First-principles data

| Compound | Symmetry | System | Method | Result |
|---|---|---|---|---|
| tetragonal Ni$_{9}$EuGe$_{4}$ | I4/mcm, #140 | - | PBE+U | magnetic moment 0.50 μB/atom |
| monoclinic ordered CsSn$_{2}$Cl$_{2.5}$Br$_{2.5}$ | Cm, #8 | +2.4% uniaxial strain parallel to [100] | DFT-PBE | longest distance from Cs to its first shell of neighbours 3.933 Å; mean transverse strain -0.339 % |